Calculated properties

| compound | space group | theory | remark | result |
|---|---|---|---|---|
| Rb3PdP (rubidium palladium phosphide) | Cmcm, no. 63 | r²SCAN+rVV10 | - | largest local moment 0.02 μB; net magnetization 0.03 T; abs(P(EF)) 4 % |
| TcLaGeSi | Cmcm, no. 63 | DFT (r2SCAN) | the magnetic order is undecided | largest local moment 0.25 μB; net magnetization 0.00 T; abs(P(EF)) 0.0 %; magnetic energy difference ΔE = E_other − EFM (lowest-energy other order) 0.0 meV per magnetic atom |